First-principles data

Within vdW-DF-cx, trigonal HgGaI (space group P3m1, no. 156) is found to have a formation energy per atom of -0.34 eV/atom.
Within rVV10, trigonal Nb$_{4}$ZrS$_{9}$Te (space group P3m1, no. 156) is found to have a formation energy per atom of -1.15 eV/atom.
monoclinic Al$_{3}$Tl$_{2}$P$_{3}$S$_{3}$ (space group Pm, no. 6) was studied in PBEsol, where its formation energy per atom equals -0.42 eV/atom.
Within PBEsol, tetragonal ZrAl$_{2}$Ga (space group I4/mmm, no. 139) is found to have a formation energy per atom of -0.52 eV/atom.
rhombohedral ordered K$_{0.5}$Li$_{0.5}$NbO$_{3}$ (space group R3, no. 146) was studied in TM, where its formation energy per atom equals -2.59 eV/atom.
orthorhombic Li$_{3}$BiSe$_{4}$ (space group Cmmm, no. 65) was studied in LDA, where its formation energy per atom equals -0.75 eV/atom.
tetragonal ordered Hf$_{0.5}$Zr$_{0.5}$RuSb (space group P$\bar{4}$m2, no. 115) was studied in WC (remark: doubtful: it includes the strain energy of another functional's geometry), where its formation energy per atom equals -0.55 eV/atom.
Within MACE-MPA-0 (machine-learned potential), rhombohedral Na$_{2}$TiTeO$_{6}$ (space group R$\bar{3}$, no. 148) is found to have a formation energy per atom of -2.06 eV/atom.